Calculated properties

r²SCAN+D3(BJ) predicts that a neutral Se vacancy (next to 1 Hf and 2 Sn) in HfSnSe2Te2 (Pm) (24-atom cell) has a density of states within about 0.4 eV of the Fermi level of 0.267 states/eV per atom.
r²SCAN+D3(BJ) gives In3GaSe3S (Pm) a formation energy of -0.68 eV/atom.
PBE+D3(BJ) predicts that a nanosheet of rhombohedral BeSiCTe (R3m, no. 160) (3 layers) has a cleavage energy of 0.65 J/m2.
DFT-LDA predicts that triclinic Zn₄CdMgO₅Cl (P1, no. 1) (far pair) (remark: doubtful: it includes the strain energy of another functional's geometry) has an interaction energy of the pair (negative for attraction) of 0.160 eV.
r²SCAN+rVV10 gives a (010)-oriented surface of orthorhombic AgW₃ (Cmmm, no. 65) (6.6 Å film) a work function of 4.86 eV.
rev-vdW-DF2 gives a sheet of α-SnSe (Pnma) (4 layers) a mean distance to the nearest neighbour of 2.762 Å, a height between the outermost atoms of 20.43 Å and a mean spacing of the layers of 5.835 Å.
BLYP gives monoclinic Ag₂Na₂Sb₄Se₇S (Cm, no. 8) (remark: doubtful: it includes the strain energy of another functional's geometry) an energy of mixing from Ag4Sb4Se7S and Na4Sb4Se7S in the R3m structure of 0.365 meV/atom.
DFT (PBE) gives a (10-10)-oriented surface of rhombohedral Ti₂CN (R-3m, no. 166) (4.3 Å film) a work function of 3.86 eV.
DFT (PBE) gives tetragonal InP (indium phosphide) (I-4m2, no. 119) (under -0.5% of biaxial strain in the (001) plane) a computed widest gap near the Fermi level of 0.455 eV and a computed gap between filled and empty levels of 0.455 eV. In experiments on unstrained InP (F-43m), the band gap is 1.34 eV (298 K).
r2SCAN meta-GGA predicts that a neutral La vacancy in La2Pd5Au5 (P-3m1) (36-atom cell) has a density of states within about 0.4 eV of the Fermi level of 0.391 states/eV per atom.
DFT (PBEsol) predicts that oxygen at the fluorine position (O_F) (4-fold site) in orthorhombic CdMgF₄ (Cmmm, no. 65) (under +1.5% of biaxial strain in the (010) plane ({110} on the underlying tetragonal axes), 6.25% O) has a net spin moment of the cell of 1 μB and a largest spin moment on one atom of 0.821 μB.
HSE06 hybrid DFT gives iron at the gallium position (Fe_Ga) in wurtzite gallium arsenide (P6₃mc, no. 186) (1 in 18) a net spin moment of the cell of 1 μB and a largest spin moment on one atom of 2.157 μB.